Calculated properties

Compound, System, Functional, Remark, Result
bare Co(0001) surface, "surface Co atom (bonded to H and 9 Co; level with the adsorbate-free surface's top heavy atom; one of 2 alike) beside the adsorbed product of the step AlHMe2 → AlMe2* + H*, coverage 1.19 per nm²", r2SCAN ΔSCF on r2SCAN+rVV10 geometries, "its lab check passed, but had no case like this; the product may have lower forms; about the mean of a spin-split line", EB(Co 2p3/2) − EB(substrate Co 2p3/2) -0.05 eV; Co 2p3/2 initial-state shift vs. the substrate line -0.08 eV; core-hole screening contribution to the Co 2p3/2 BE shift relative to the substrate signal 0.03 eV
bare CoSi2(111) slab whose topmost trilayer is Si–Co–Si, "surface Co atom (bonded to 7 Si, and to N of the adsorbate; 0.4 Å below the adsorbate-free surface's top heavy atom) beside intact adsorbed benzotriazole, coverage 0.91 per nm²", PBEsol ΔSCF on r2SCAN+rVV10 geometries, "its lab check passed, but had no case like this", EB(Co 2p3/2) − EB(substrate Co 2p3/2) 0.07 eV